| formula | symmetry | case | functional | remark | result |
|---|---|---|---|---|---|
| O3-type sodium thiochromite | - | (11-20)-oriented surface, 5.3 Å thick layer | DFT (r2SCAN) | - | highest spin moment of any atom 3.137 μ_B |
| C14 ZrAl2 | P63/mmc | neutral Al vacancy (site 2 of 2), 36-atom cell | DFT (PBEsol) | - | density of states within about 0.4 eV of the Fermi energy 0.509 states/eV per atom |
| Th-Ni-In compound ThNiIn | P-62m, no. 189 | Pt on the Ni site (next to 3 In and 6 Th), x_Pt = 16.7% | r2SCAN+SOC | - | density of states within about 0.4 eV of the Fermi energy 0.546 states/eV per atom |
| In2PSb | R3m | (11-20) surface, 8.8 Å film | MACE-MPA-0 (machine-learned potential) | - | surface formation energy 0.37 J m-2 |
| Ga2AlNP2 | - | (010) film, about 7 Å thick (on the ordered crystal's own axes) | SCAN | - | E_vac − E_CBM 3.76 eV |
| SiGe | P-3m1 | (11-20) surface, 7.9 Å film, hydrogen-capped | DFT (PBE) | - | surface formation energy with respect to the bulk and H2 molecules 0.225 J m-2 |
| ordered Hf0.75Zr0.25Se2 | C2/m, no. 12 | nanosheet, 1-layer slab | DFT (LDA) | - | IP 5.78 eV |
| ordered Ta0.5Nb0.5Ru3 | P4/mmm, no. 123 | neutral Ru vacancy defect (next to 4 Nb and 8 Ru), 32-atom host supercell | rev-vdW-DF2 | - | density of states within about 0.4 eV of the Fermi energy 1.063 states/eV per atom |
| vanadium(IV) selenide (VSe2) | P-3m1, no. 164 | nanosheet, 2 monolayers | DFT (PBEsol) | - | density of states within about 0.2 eV of the Fermi energy 0.767 states/eV per atom; highest spin moment of any atom 0.001 μ_B |
| Sn3Ge6Se4S2Te3 | Cm, no. 8 | - | hybrid DFT (HSE06) | doubtful: it includes the strain energy of another functional's geometry | E_mix (ref. SnGe2Se2Te and SnGe2S2Te, both P3m1) 0.809 meV atom⁻¹ |
| CsHClF | Ima2, no. 46 | (010)-oriented surface, 6.9 Å thick layer | hybrid DFT (HSE06) | - | E_vac − E_CBM 1.34 eV |
| ordered Ga0.5Al0.5Sb0.75As0.25 | R3m, no. 160 | (11-20)-oriented surface, 10.8 Å thick layer | DFT (PBE) | - | IP 4.76 eV |
| Hg8SSeTe6 | Pmm2 | - | DFT (r2SCAN) | - | formation energy per atom -0.19 eV per atom |
| Mg-La-Tl-Ga compound Mg3La3TlGa2 | P3, no. 143 | neutral Ga vacancy defect (next to 3 La and 6 Mg), 27-atom host supercell | PBEsol0 | doubtful | total magnetization of the cell 3 μ_B |
| Ta-W compound TaW | Cmmm, no. 65 | (010)-oriented surface, 4.6 Å thick layer | WC | doubtful: it includes the strain energy of another functional's geometry | surface formation energy 2.98 J m-2 |
| titanium tin selenide (TiSn3Se8) | P-3m1, no. 164 | neutral Sn vacancy defect (site 2 of 2), 36-atom host supercell | PBE+D3(BJ) | - | average nearest-neighbor outward relaxation at the defect site -0.317 Å; maximum host-atom displacement 0.784 Å |